According to r2SCAN+rVV10, Sr3SiO5(110) (P4/ncc) covered by WS2(0001) (P63/mmc) has a work of separation of 0.364 J/m², a shortest distance across of 2.91 Å and an interface dipole of 0.536 eV.